Within r2SCAN, distrontium rhodate (I4/mmm) (remark: has imaginary modes; without LO-TO splitting) is found to have an ω_max(Γ) of 625 cm^-1.